Simulation summary

Compound & Symmetry & Case & Method & Mean outward relaxation of the nearest neighbours around the defect [Å] & Greatest distance moved by any host atom [Å] \\
\hline
TaVW4Mo2 & P-4m2, #115 & v_W^0 defect (site 3 of 3), cell size N_atoms = 32 & r²SCAN & -0.028 & 0.111 \\
SrSi2 & R-3m, #166 & V_Si^0 defect (site 1 of 2), cell size N_atoms = 24 & r²SCAN & 0.241 & 0.250 \\
SrCa2Ag9 & C2/m, #12 & Ca_Ag^0 defect (site 1 of 3), cell size N_atoms = 36 & r²SCAN & 0.069 & 0.113 \\
Sc3Pd12Sn & P4/mmm, #123 & V_Pd^0 defect (site 2 of 5), cell size N_atoms = 32 & r²SCAN & -0.041 & 0.070 \\
In6AlSb7 & R3 & neutral Al-on-In antisite (site 2 of 2), 42-atom cell & r²SCAN & -0.129 & 0.135 \\
TaNbMo5P7 & P3m1, #156 & V_Mo^0 defect (site 2 of 5), cell size N_atoms = 42 & r²SCAN & -0.063 & 0.068 \\
Sb4SeTe5 & Imm2, #44 & V_Sb^0 defect (site 2 of 4), cell size N_atoms = 30 & r²SCAN & 0.018 & 0.249 \\
CsUTiTe5 & Pmma, #51 & V_Te^0 defect (4-fold site), cell size N_atoms = 32 & GGA-PBEsol & 0.069 & 0.200 \\
Y8InSn5 & I-4, #82 & V_Sn^0 defect (site 2 of 2), cell size N_atoms = 28 & r²SCAN & 0.048 & 0.167 \\
GaTaO4 & I4_1md, #109 & V_O^0 defect (next to 2 Ga and 1 Ta), cell size N_atoms = 48 & HSE & -0.170 & 0.786 \\
Mn2CuGe & P4/mmm, #123 & V_Cu^0 defect, cell size N_atoms = 32 & r²SCAN & -0.017 & 0.102 \\
Tl2TiFCl4 & P4/mmm, #123 & V_F^0 defect, cell size N_atoms = 32 & r²SCAN & -0.220 & 0.220 \\
Ag4SnBi & F-43m, #216 & V_Ag^0 defect, cell size N_atoms = 24 & r²SCAN & -0.087 & 0.332 \\
TiMo3Se2Te6 & P3m1, #156 & V_Mo^0 defect (site 3 of 3), cell size N_atoms = 36 & r2SCAN+rVV10 & -0.068 & 0.084 \\
PtAs & P-3m1, #164 & V_As^0 defect, cell size N_atoms = 36 & r²SCAN & -0.681 & 1.217 \\
Y2Ru3RhSi4 & P-4m2, #115 & Rh_Ru^0 defect (site 3 of 3), cell size N_atoms = 30 & r²SCAN & 0.033 & 0.033 \\
LaZrTaN3 & P2_1/m, #11 & La_Zr^0 defect, cell size N_atoms = 24 & r²SCAN & 0.135 & 0.151 \\
Si4GeSn3 & P3m1, #156 & V_Ge^0 defect, cell size N_atoms = 32 & r²SCAN & -0.275 & 0.291 \\
La3Pt2NiZn3 & P-62m & neutral Pt vacancy, 27-atom cell & r²SCAN & 0.035 & 0.108 \\
La2AlSi2 & P4/mbm, #127 & La_Al^0 defect, cell size N_atoms = 30 & r²SCAN & 0.112 & 0.151 \\
ZrMnRh2 & Fm-3m, #225 & Mn_Rh^0 defect, cell size N_atoms = 32 & r²SCAN & 0.028 & 0.038 \\
B6P5Sb & Cm, #8 & Sb_P^0 defect (site 4 of 5), cell size N_atoms = 48 & r²SCAN & 0.197 & 0.221 \\
BaSrMg2Si2 & P4mm, #99 & V_Ba^0 defect, cell size N_atoms = 24 & r²SCAN & -0.025 & 0.123 \\
AuCu3Zn4 & P4/mmm, #123 & V_Au^0 defect, cell size N_atoms = 32 & r²SCAN & -0.068 & 0.102 \\